DFT results

Calculations on the a-Hf0.8Al0.2O1.16N0.5/GaN interface with r2SCAN (remark: a learned potential made the glass) yield an insulator density of 8.58 g/cm³ and an insulator's optical permittivity of 4.80.
Calculations on P63/mmc Hf2S(10-10) on Fm-3m Ca(111) with r²SCAN+rVV10 yield a work of separation of 1.68 J/m², a shortest distance across of 2.75 Å and a contact potential of 1.09 eV.
With r²SCAN+rVV10 with HSE06 band edges, we obtain for BP (110) on ZnSnO3 (11-20) a valence offset (film less substrate) of 2.73 eV and a conduction offset (film less substrate) of 1.54 eV.
Calculations on a β-In0.5Al0.5GaO3/β-In0.5Al1.5O3 heterostructure, coherently strained to (010)-oriented β-In0.5Al0.5GaO3 with a dielectric-dependent hybrid with spin–orbit coupling (remark: this method failed a lab check: barrier for holes) yield a hole barrier from the first layer into the second of 0.402 eV.
Calculations on BaZrO3 (100) covered by NbIr (101), coincidence cell 3 with r²SCAN+rVV10 (remark: this method failed a lab check: work of separation) yield a work of separation of 2.29 J/m².
With r²SCAN+rVV10 with HSE06 band edges, we obtain for TlBr (110) on MoSe2 (0001), coincidence cell 2 a valence offset (film less substrate) of -0.403 eV and a conduction offset (film less substrate) of 0.0459 eV.
With r²SCAN+rVV10, we obtain for VTe5 (space group No. 63) an energy of formation of -0.20 eV per atom.
With a dielectric-dependent hybrid with spin–orbit coupling, we obtain for an Ag0.5K0.5NbO3/SrTiO3 heterostructure, coherently strained to (001)-oriented SrTiO3 (remark: this method failed a lab check: barrier for electrons) an electron barrier from the first layer into the second of 0.602 eV.
With HSE06 with spin–orbit coupling, we obtain for a Si/Ge0.5Si0.5 heterostructure, coherently strained to (001)-oriented Si an electron barrier from the first layer into the second of 0.180 eV, a hole barrier from the first layer into the second of -0.522 eV, a calculated first layer's gap of 1.12 eV and a calculated second layer's gap of 0.781 eV. As measured, the interface of Si with Si0.5Ge0.5 has a conduction band offset of 185 meV (Si0.5Ge0.5's edge is the higher, film, 298 K, strain-symmetrized superlattice, I-V transport) and a valence band offset of 360 meV (Si0.5Ge0.5's edge is the higher, film, strained, on unstrained Si (y = 0), error 60 meV, in situ x-ray photoemission).
Calculations on Fm-3m Al(111) on Fdd2 PtF4(100) with r²SCAN+rVV10 yield a shortest distance across of 1.76 Å and an interface dipole of -5.86 eV.
With r²SCAN+rVV10, we obtain for NaInS2 (10-11) covered by Y2O3 (110) a work of separation of 0.773 J/m², a shortest distance across of 2.13 Å and an interface dipole of -0.115 eV.
Calculations on Al6Ge5 (10-11) covered by MgTiO3 (01-12) with r²SCAN+rVV10 yield a shortest distance across of 1.76 Å and an interface dipole of -1.20 eV.
Calculations on CuInSe2 (110) covered by Ga2AsP (100) [zincblende (110)] with r²SCAN+rVV10 yield a work of separation of 1.46 J/m², a shortest distance across of 2.23 Å and an interface dipole of 0.00891 eV.
With r²SCAN+rVV10 with HSE06 band edges, we obtain for InGaSb2 (100) [zincblende (110)] on PbTe (100) a valence offset (film less substrate) of 0.799 eV and a conduction offset (film less substrate) of 0.527 eV.
With r²SCAN+rVV10 with HSE06 band edges, we obtain for a bilayer with TeO2 on top of MoSeS an electron barrier from the lower sheet into the upper of 1.38 eV.
With r²SCAN with HSE06 band edges, we obtain for Co2Si on Si(110) an electron barrier of 0.582 eV and a hole barrier of 0.537 eV.
Calculations on CuAlS2 (101) on BaSiF6 (11-20) with r²SCAN+rVV10 with HSE06 band edges yield a valence offset (film less substrate) of 5.55 eV and a conduction offset (film less substrate) of -1.63 eV.
Calculations on Mg (0001) covered by V2AlC (0001) with r²SCAN+rVV10 yield a work of separation of 2.70 J/m², a shortest distance across of 2.68 Å and a contact potential of 1.01 eV.
Calculations on LaNbO4 (110) covered by MgBr2 (0001), coincidence cell 3 with r²SCAN+rVV10 yield a work of separation of 0.268 J/m², a shortest distance across of 3.13 Å and an interface dipole of 0.0553 eV.
With r²SCAN+rVV10 with HSE06 band edges, we obtain for CuAlSe2 (110) on Si (100), coincidence cell 3 a valence offset (film less substrate) of -0.805 eV and a conduction offset (film less substrate) of 0.389 eV.
Calculations on the Sn (100)/TiO2 (101) (anatase type) interface with r²SCAN+rVV10 yield a spacing of 2.38 Å.
Calculations on the Cu (111)/ZrO2 (110) (polar orthorhombic hafnia type) interface with r²SCAN+rVV10 yield a spacing of 2.09 Å.
With r²SCAN+rVV10, we obtain for ScPtSb (110) covered by Pt2Ge (11-21) (remark: this method failed a lab check: work of separation) a work of separation of 2.38 J/m².
With r²SCAN+rVV10, we obtain for SnO2 (100) covered by Nb2O5 (001), coincidence cell 2 a work of separation of 1.05 J/m², a shortest distance across of 1.99 Å and an interface dipole of 0.184 eV.